formula, symmetry, functional, hole mass (harmonic mean over directions) [m_e], shear modulus (Hill average) [GPa], Young's modulus (Hill average) [GPa], elastic constant C11 [GPa], elastic constant C12 [GPa]
YAgSe2, P-421m, DFT (PBEsol), 0.495, 28.51, 73.47, 92.42, 43.04